Simulation summary

[SevenNet-0 (machine-learned potential)] orthorhombic Cu3PtLa2 [Fmmm], silver atom occupying a platinum lattice site (Ag_{Pt}), 1 in every 6 substituted: energy of substitution = 1.53 eV
[SevenNet-l3i5 (machine-learned potential)] orthorhombic NiZrSi [Imm2], hafnium atom occupying a zirconium lattice site (Hf_{Zr}) (site 1 of 2), 1 in every 8 substituted: energy of substitution = 0.06 eV
[PBEsol] Ta3Sn [P4/mmm], Pb substituting for Sn, 1 in 8: energy of substitution = 1.23 eV
[PET-OMat-S (machine-learned potential)] tetragonal Rh5ZrSi [P4/mmm], iron atom occupying a rhodium lattice site (Fe_{Rh}) (11-fold site), 1 in every 20 substituted: energy of substitution = 0.72 eV
[HSE06+D3(BJ)] CdI2-type nickel dioxide, phosphorus atom occupying an oxygen lattice site (P_{O}), 1 in every 18 substituted (remark: doubtful: it includes the strain energy of another functional's geometry): energy of substitution = -3.16 eV
[PBEsol] orthorhombic ZnPtSr2 [Amm2], gallium atom occupying a zinc lattice site (Ga_{Zn}), 1 in every 6 substituted: energy of substitution = -0.36 eV
[HSE06] tetragonal IrCr3V4 [P4/mmm], hafnium atom occupying a vanadium lattice site (Hf_{V}), 1 in every 16 substituted (remark: doubtful: it includes the strain energy of another functional's geometry): energy of substitution = 1.29 eV
[PBEsol] rhombohedral MgCaLi2Cl6 [R3], scandium atom occupying a calcium lattice site (Sc_{Ca}), 1 in every 4 substituted: energy of substitution = 2.08 eV
[r²SCAN] quartz-type germanium dioxide, tungsten atom occupying a germanium lattice site (W_{Ge}), 1 in every 9 substituted: energy of substitution = 1.67 eV
[r²SCAN] tetragonal ordered SrRhGe0.5Si0.5 [P4mm], potassium atom occupying a strontium lattice site (K_{Sr}) (next to 4 Rh and 4 Si), 1 in every 8 substituted: energy of substitution = 1.24 eV
[LDA] tetragonal Cs2AlF5 (cesium pentafluoroaluminate) [P4/mmm], silicon atom occupying an aluminum lattice site (Si_{Al}), 1 in every 4 substituted (remark: doubtful: it includes the strain energy of another functional's geometry): energy of substitution = 4.26 eV
[PBEsol] monoclinic Hg6CdTe7 [Cm], bismuth atom occupying a tellurium lattice site (Bi_{Te}) (site 2 of 7), 1 in every 21 substituted: energy of substitution = 1.22 eV
[PBEsol] triclinic ordered Sn0.4Ge0.2Si0.4 [P-1], indium atom occupying a germanium lattice site (In_{Ge}), 1 in every 6 substituted: energy of substitution = 0.36 eV
[optB88-vdW] hcp Ru [P63/mmc], As substituting for Ru, 1 in 36 (remark: doubtful: it includes the strain energy of another functional's geometry): energy of substitution = 0.98 eV
[HSE06] rhombohedral Nb3CN2 [R32], tantalum atom occupying a niobium lattice site (Ta_{Nb}) (site 1 of 2), 1 in every 24 substituted: energy of substitution = 0.02 eV
[HSE06] trigonal WNb5C3 [P3m1], tantalum atom occupying a tungsten lattice site (Ta_{W}), 1 in every 4 substituted: energy of substitution = -1.05 eV
[r²SCAN] rhombohedral AlZn2Au4Mg [R-3m], germanium atom occupying an aluminum lattice site (Ge_{Al}), 1 in every 4 substituted: energy of substitution = 1.53 eV
[r2SCAN+rVV10] MoCoGa [F-43m], Ir substituting for Co, 1 in 8: energy of substitution = -0.29 eV
[r2SCAN+D3(BJ)] Hf2Se3Te [Pm], Cl substituting for Se (site 2 of 3), 1 in 12: energy of substitution = -0.41 eV
[HSE06] alpha-quartz SiO2 [P3221], Sn substituting for Si, 1 in 9: energy of substitution = 5.03 eV
[MS1] monoclinic ZrLaTe3 [C2/m], tungsten atom occupying a zirconium lattice site (W_{Zr}), 1 in every 6 substituted (remark: doubtful: it includes the strain energy of another functional's geometry): energy of substitution = 3.04 eV
[LDA] triclinic Ta3S5 [P1], arsenic atom occupying a sulfur lattice site (As_{S}) (site 7 of 10), 1 in every 20 substituted (remark: doubtful: it includes the strain energy of another functional's geometry): energy of substitution = 2.30 eV
[r2SCAN+rVV10] trigonal Zn5CdSeTe5 [P3m1], phosphorus atom occupying a selenium lattice site (P_{Se}), 1 in every 4 substituted (remark: doubtful: it includes the strain energy of another functional's geometry): energy of substitution = 1.97 eV
[PBEsol] CsCl-type AlPd, mercury atom occupying an aluminum lattice site (Hg_{Al}), 1 in every 16 substituted (remark: doubtful): energy of substitution = 1.44 eV